Calculated properties

At the r²SCAN+SOC level, He(i) (q = 0) in hexagonal Ru1 Y8 (P-62m) (27-atom cell) shows a density of states within about 0.4 eV of the Fermi level of 1.163 states/eV per atom.